Simulation summary

Crystal, Case, Functional, Remark, Segregation-induced change in GB specific resistance [fΩ m²], RA product [fΩ m²], 1 − T̄ (T̄ = mean electron transmission probability) [%], Landauer–Büttiker conductance per unit area [×10¹⁵ S/m²]
Ti at the Σ7 (21-30)[0001] symmetric tilt grain boundary in hcp Ru, "substituting for Ru, 3.28 solute atoms per nm²", r²SCAN + Landauer transport, this method missed its lab check on pure metals' clean boundaries; may not be converged, 0.118, 0.694, 50.4, 0.7264